r2SCAN predicts that Ba2Be3O5 [P-3c1, No. 165] has a theoretical density of 4.62 g/cc, an energy above the convex hull of competing phases of 15 meV per atom and a cohesive energy per atom of 5.88 eV/atom.
r2SCAN predicts that Pd6In5 [P3m1, No. 156] has a theoretical density of 10.08 g/cc, an energy above the convex hull of competing phases of 43 meV per atom, a cohesive energy per atom of 3.86 eV/atom and a DOS(EF) of 0.40 per eV per atom.
r2SCAN predicts that MgIrAl [Fdd2, No. 43] has a theoretical density of 9.08 g/cc, a cohesive energy per atom of 4.72 eV/atom and a DOS(EF) of 0.12 per eV per atom.
r2SCAN+rVV10 predicts that PbCrO3 [Imma, No. 74] has a theoretical density of 9.02 g/cc, an energy above the convex hull of competing phases of 87 meV per atom, a cohesive energy per atom of 4.90 eV/atom and a DOS(EF) of 0.34 per eV per atom.
PBE gives 10H-ZnS a theoretical density of 4.01 g/cc, an energy above the convex hull of competing phases of -543 meV per atom and a cohesive energy per atom of 2.91 eV/atom. Experimentally, ZnS (phase not stated) has a cohesive energy of 147 kcal/mol. Experimentally, ZnS (wurtzite, P63mc) has a density of 4.09 g/cm³ (natural mineral).
r2SCAN+rVV10 predicts that Rb2AgCuCl6 [Fm-3m] has a theoretical density of 3.85 g/cc, an energy above the convex hull of competing phases of 1 meV per atom, a cohesive energy per atom of 3.09 eV/atom and a DOS(EF) of 0.27 per eV per atom.
PBE predicts that Bi8Te3 [R-3m] has a theoretical density of 8.54 g/cc, an energy above the convex hull of competing phases of 4 meV per atom, a cohesive energy per atom of 2.61 eV/atom and a DOS(EF) of 0.079 per eV per atom.
r2SCAN gives TbRuAl4Ge2 [R-3m, No. 166] a theoretical density of 5.60 g/cc, an energy above the convex hull of competing phases of 66 meV per atom and a DOS(EF) of 0.17 per eV per atom.
r2SCAN gives CsH [I4/mcm] a theoretical density of 2.52 g/cc, an energy above the convex hull of competing phases of 53 meV per atom and a cohesive energy per atom of 1.72 eV/atom. Experimentally, CsH (Fm-3m) has a density of 3410 kg/m³ (298 K) and a cohesive energy of 82.7 kcal/mol (298 K).
r2SCAN+rVV10 predicts that SiH3I [Cmc21, No. 36] has a theoretical density of 2.69 g/cc, an energy above the convex hull of competing phases of 7 meV per atom and a cohesive energy per atom of 2.77 eV/atom.
r2SCAN gives AgFeTiS4 [Imma] a theoretical density of 4.15 g/cc, an energy above the convex hull of competing phases of 70 meV per atom and a cohesive energy per atom of 4.26 eV/atom.
r2SCAN+rVV10 predicts that Sr3Bi2Te3 [Pmn21] has a theoretical density of 6.00 g/cc, an energy above the convex hull of competing phases of 48 meV per atom, a cohesive energy per atom of 3.79 eV/atom and a DOS(EF) of 0.00 per eV per atom.